First-principles data

compound & symmetry & case & functional & remark & result \\
\hline
ZnV$_{2}$Se$_{4}$ & C2/m, monoclinic & +1.5% biaxial strain in the (001) plane, other dimensions held & r²SCAN & - & average DOS within approximately ±0.2 eV of the Fermi level 0.440 states/eV per atom; strain energy 4.470 meV atom⁻¹; mean in-plane stress (negative in compression) 2.519 GPa \\
PdAu$_{3}$In$_{6}$ & P3m1, trigonal & - & MACE-MPA-0 (machine-learned potential) & - & wavenumber of the lowest-lying optical phonon at the Brillouin zone centre (negative if imaginary) 28.63 cm-1 \\
tetrafluoroethylene & P2$_{1}$/c, monoclinic & at 2 GPa & HSE06+BSE & - & lowest direct exciton binding energy 4.066 eV; E$_{opt}$ (first bright exciton) 4.493 eV; refractive index at 589 nm including excitonic effects 1.557 \\
ordered Cs$_{2}$PdTe$_{1.5}$Se$_{0.5}$ & C2/m, monoclinic & Cm order with 0% unlike pairs & r2SCAN+rVV10 & - & average volume per atom 35.8 Å³ per atom \\
Al5PAs4 & R-3m & +1.2% uniaxial strain along [0001] & r²SCAN & - & average volume per atom 17.8 Å³ per atom \\
In$_{2}$GaTe$_{2}$S & P4mm, tetragonal & at 4 GPa & TM & - & average DOS within approximately ±0.2 eV of the Fermi level 0.400 states/eV per atom \\
ordered CdAl$_{0.5}$In$_{1.5}$S$_{4}$ & R-3m, rhombohedral & - & DD-RSH-CAM & - & theoretical energy band gap 2.86 eV \\
WTiMo2Te8 & Imm2 & - & optPBE-vdW & doubtful: it includes the strain energy of another functional's geometry & ΔH$_{f}$ -0.25 eV atom⁻¹ \\
ordered Si$_{0.5}$Ge$_{0.125}$Sn$_{0.375}$ & P3m1, trigonal & -0.8% biaxial strain in the (0001) plane & N12 & - & average volume per atom 24.7 Å³ per atom \\
Si$_{4}$CSn$_{3}$ & Pmm2, orthorhombic & -2% biaxial strain in the (001) plane & TM & - & average DOS within approximately ±0.2 eV of the Fermi level 0.153 states/eV per atom \\
C3H3BrN2O3 & P21/m & +1% biaxial strain in the (001) plane, other dimensions held & HSE06+D3 & - & theoretical energy band gap 4.34 eV \\
TaCo$_{4}$Al$_{3}$ & I4/mmm, tetragonal & - & GGA-PBEsol & - & average DOS within approximately ±0.2 eV of the Fermi level 0.402 states/eV per atom; spin polarization around the Fermi energy 41.43 %; maximum site-projected spin moment 0.564 μ_B; MAE (positive for easy axis) 0.026 meV atom⁻¹; K$_{u}$ 0.348 MJ/m³; m$_{L}$ (most magnetic element) 0.018 μ_B \\
ordered Sr$_{0.75}$Ca$_{0.25}$MgO$_{2}$ & Pm, monoclinic & - & SevenNet-l3i5 (machine-learned potential) & - & average volume per atom 13.3 Å³ per atom \\
ordered Sr$_{0.5}$Ca$_{0.5}$Sn$_{0.5}$Ge$_{0.5}$Se$_{2}$ & P-1, triclinic & - & HSE & - & average volume per atom 27.7 Å³ per atom \\
ZrSnPtS$_{6}$ & P3m1, trigonal & -0.5% biaxial strain in the (0001) plane & revTPSS & - & hole conductivity effective mass (directional harmonic mean) 1.663 m₀ \\
Mo$_{2}$As$_{2}$P & Imm2, orthorhombic & Imm2 order with 30% unlike pairs & MACE-MPA-0 (machine-learned potential) & - & average volume per atom 16.7 Å³ per atom \\